compound, case, method, remark, result
amorphous In-Zn oxide (In:Zn = 5:1), "O atom (bonded to 4 In; 3.66 Å from the defect) at interstitial H (charge -1; as H on metal; nearest metals Zn at 1.8 Å, In at 2.0 Å, In at 3.3 Å, In at 3.3 Å and In at 3.4 Å)", r2SCAN, such values missed their lab check; a learned potential made the glass; usually not the lowest form at this charge, quadrupole coupling C_Q of ¹⁷O 2.34 MHz; field-gradient asymmetry η 0.73
F diffusion along the coincidence interface of Ir(111) with Ta-terminated WC-type TaN(0001), "matched at 16:13 surface cells, rotated by 13.9°, TaN strained by 2.7% and 2.7%", r2SCAN, "this method missed its lab check; an idealized interface; metastable, as the host can rebuild around the defect", migration barrier of the pair of substitutional F and a vacancy on Ir sites (along [-101]) 2.82 eV; migration barrier of the pair of substitutional F and a vacancy on Ir sites (along [1-21]) 2.82 eV